DFT results

monoclinic Ag2 In2 Mo9 Se11 (C2/c) by HSE => computed minimum direct band gap 1.36 eV, mass density 6.90 g/cm³, formation energy ΔE$_{cp}$ relative to the most competing phases 2 meV/atom
Al3BS6 (P63) by HSEsol => computed minimum direct band gap 4.01 eV, mass density 2.11 g/cm³, formation energy ΔE$_{cp}$ relative to the most competing phases 66 meV/atom
LiSr2InB4O10 (P21/c) by HSE => computed minimum direct band gap 5.87 eV, computed band gap in the presence of spin-orbit coupling 5.86 eV
ZrSn2O6 (Pbcn) by HSE => computed minimum direct band gap 4.33 eV